Simulation summary

According to DFT-HSE06, LuZnPO (space group R-3m) (+1.2% uniaxial strain along [0001]) has a mean transverse strain of -0.241 %.
According to DFT-r2SCAN, zircon-type lutetium vanadate (space group I4_1/amd) (uniaxial strain ∥ [110]: -0.5%) has a mean transverse strain of 0.206 %.
According to DFT-r2SCAN, Ta7Co6 mu phase (uniaxial strain ∥ [0001]: +3%) has a mean transverse strain of -0.797 %.
At the DFT-HSE06 level, ilmenite-type MgGeO3 (space group R-3) (-1% uniaxial strain along [1-100]) shows a mean transverse strain of 0.272 %.
At the DFT-HSE06 level, BaSn2Te3 (space group P-3m1) (uniaxial strain ∥ [0001]: +1.2%) shows a mean transverse strain of -0.433 %.
At the DFT-r2SCAN level, hexagonal dipalladium silicide (uniaxial strain ∥ [11-20]: -0.75%) shows a mean transverse strain of 0.341 %.
At the DFT-r2SCAN level, Hg4SrAs2 (space group R-3m) (-1.6% uniaxial strain along [11-20]) shows a mean transverse strain of 0.719 %.
At the r2SCAN+D3(BJ) level, alpha-arsenic (uniaxial strain ∥ [11-20]: +4.5%) shows a mean transverse strain of -1.750 %.
According to DFT-r2SCAN, Ta4SnC2Se (space group P-6m2) (-1.5% uniaxial strain along [1-100]) has a mean transverse strain of 0.382 %.
According to DFT-HSE06, Li2CaPbCl6 (space group R3) (uniaxial strain ∥ [0001]: +3%) has a mean transverse strain of -0.452 %.
At the DFT-r2SCAN level, Pt2In3 (space group P-3m1) (-4.5% uniaxial strain along [0001]) shows a mean transverse strain of 1.688 %.
According to r2SCAN+rVV10, GeSb4Se7 (space group P-3m1) (uniaxial strain ∥ [1-100]: +1%) has a mean transverse strain of -0.314 %.
At the DFT-PBEsol level, MnPt7 (space group I4/mmm) (+0.5% uniaxial strain along [110]) shows a mean transverse strain of -0.169 %.
At the DFT-r2SCAN level, hexagonal WC (space group P-6m2) (+1.5% uniaxial strain along [11-20]) shows a mean transverse strain of -0.339 %.